Calculated properties

Calculations on an H atom (neighbours In at 1.84 Å (which has 4 O), Zn at 1.85 Å (4 O); nearest O at 2.60 and 2.61 Å) at an O vacancy holding one H (charge 0; as H on metal; the missing O was bonded to 2 In and 1 Zn; nearest metals In at 2.1 Å, Zn at 2.5 Å, In at 2.5 Å, Zn at 2.6 Å and Zn at 3.7 Å) in amorphous InGaZnO<sub>4</sub> with a low mass density of 4.75 g cm⁻³ with r2SCAN (remark: a learned potential made the glass; this form is never the stable one in HSE06) yield an integrated s spin density within the atom's PAW sphere of 0.011 electrons. Calculations on an O atom (neighbours Ga at 1.87 Å (which has 5 O), Ga at 1.87 Å (3 O), Ga at 1.88 Å (4 O); 2.77 Å from the defect) at an O vacancy holding one H (charge 0; as H on metal; the missing O was bonded to 2 In and 2 Ga; nearest metals Ga at 1.8 Å, In at 2.0 Å, In at 2.3 Å, Ga at 2.5 Å and Ga at 3.7 Å) in amorphous ternary oxide containing indium and gallium in a mole ratio of 1 to 2 with r2SCAN (remark: a learned potential made the glass; it may ionize in a larger cell; this form is never the stable one in HSE06) yield an integrated s spin density within the atom's PAW sphere of 0.010 electrons and an α minus β p-electron population in the atom's PAW sphere of 0.043 electrons. Calculations on a Ga atom (neighbours O at 1.81, 1.82, 1.89 and 1.94 Å; nearest metal Zn at 2.86 Å; 3.39 Å from the defect) at an O vacancy holding one H (charge 0; as H on metal; the missing O was bonded to 2 Ga and 1 Zn; nearest metals Zn at 1.6 Å, Ga at 2.0 Å, Ga at 2.6 Å, Ga at 3.2 Å and Zn at 3.2 Å) in amorphous ternary oxide containing gallium and zinc in a mole ratio of 1 to 2 with LAK on r2SCAN geometries (remark: a learned potential made the glass; it may ionize in a larger cell; this form is never the stable one in HSE06) yield an integrated s spin density within the atom's PAW sphere of 0.003 electrons, an α minus β p-electron population in the atom's PAW sphere of 0.003 electrons and an atomic d spin population ρ<sub>d</sub> within the PAW radius of 0.001 electrons. Calculations on an In atom (neighbours O at 2.11, 2.18, 2.28, 2.31, 2.35, 2.43 and 2.58 Å; nearest metal In at 3.03 Å; 4.6 Å from the defect) at an O vacancy (charge +1; the missing O was bonded to 2 In and 1 Ga; nearest metals In at 1.8 Å, In at 2.2 Å, Ga at 2.8 Å, In at 3.2 Å and In at 3.5 Å) in amorphous InGaZnO_x (In/Ga/Zn molar ratio 10/1/1) with LAK on r2SCAN geometries (remark: a learned potential made the glass; it may ionize in a larger cell; this form is never the stable one in HSE06) yield an integrated s spin density within the atom's PAW sphere of 0.002 electrons, an α minus β p-electron population in the atom's PAW sphere of 0.000 electrons and an atomic d spin population ρ<sub>d</sub> within the PAW radius of 0.000 electrons. Calculations on an O atom (neighbours Zn at 1.85 Å (which has 4 O), Ga at 2.07 Å (4 O), In at 2.12 Å (5 O), In at 2.13 Å (6 O); 2.95 Å from the defect) at an O vacancy (charge +1; the missing O was bonded to 3 Ga; nearest metals Ga at 1.8 Å, Ga at 2.1 Å, Ga at 3.0 Å, Zn at 3.1 Å and Ga at 3.5 Å) in amorphous InGaZnO_x (In/Ga/Zn molar ratio 1/4/1) with r2SCAN (remark: a learned potential made the glass; this form is never the stable one in HSE06) yield an integrated s spin density within the atom's PAW sphere of 0.007 electrons and an α minus β p-electron population in the atom's PAW sphere of 0.030 electrons. Calculations on a Ga atom (neighbours O at 1.86, 1.88, 1.88 and 1.90 Å; nearest metal Ga at 2.89 Å; 4.12 Å from the defect) at an O vacancy with one H 2.1 Å away (charge 0; as H on metal; the missing O was bonded to 2 Ga; the metals nearest to the vacant site are Ga at 1.2 Å, Ga at 2.2 Å, Ga at 3.2 Å, Ga at 3.5 Å and Ga at 3.5 Å) in am-Ga<sub>2</sub>O<sub>3</sub> with LAK on r2SCAN geometries (remark: a learned potential made the glass; this form is never the stable one in HSE06) yield an integrated s spin density within the atom's PAW sphere of 0.005 electrons, an α minus β p-electron population in the atom's PAW sphere of 0.004 electrons and an atomic d spin population ρ<sub>d</sub> within the PAW radius of 0.000 electrons. Calculations on an O atom (neighbours Ga at 1.86 Å (which has 3 O), Zn at 2.01 Å (4 O), Zn at 2.04 Å (4 O), Zn at 2.06 Å (4 O); H at 2.14 Å; 2.14 Å from the defect) at an O vacancy with one H 3.4 Å away (charge 0; as H on metal; the missing O was bonded to 2 Ga and 1 Zn; the metals nearest to the vacant site are Ga at 1.3 Å, Ga at 2.0 Å, Zn at 2.6 Å, Zn at 3.1 Å and Zn at 3.4 Å) in amorphous InGaZnO_x (In/Ga/Zn molar ratio 1/1/2) with r2SCAN (remark: a learned potential made the glass; this form is never the stable one in HSE06) yield an integrated s spin density within the atom's PAW sphere of 0.005 electrons and an α minus β p-electron population in the atom's PAW sphere of 0.065 electrons. With HSE06 on r2SCAN geometries, we obtain for a Ga atom (neighbours O at 1.83, 1.86 and 1.92 Å; H at 1.59 Å; nearest metal Zn at 3.02 Å; 1.59 Å from the defect) at an O vacancy holding one H (charge 0; as H on metal; the missing O was bonded to 2 Ga and 2 Zn; nearest metals Ga at 1.8 Å, Ga at 2.1 Å, Zn at 2.5 Å, Zn at 2.9 Å and Zn at 2.9 Å) in amorphous In-Ga-Zn oxide (In:Ga:Zn = 1:3:6) (remark: a learned potential made the glass; this form is never the stable one in HSE06) an integrated s spin density within the atom's PAW sphere of 0.011 electrons, an α minus β p-electron population in the atom's PAW sphere of 0.014 electrons and an atomic d spin population ρ<sub>d</sub> within the PAW radius of 0.002 electrons.